Compound  Space group  Method  Lowest zone-center optical phonon frequency (negative if imaginary) [cm^-1]
Ga2SSe2  Imm2  PET-MAD-S 1.6+D3(BJ) (machine-learned potential)  82.78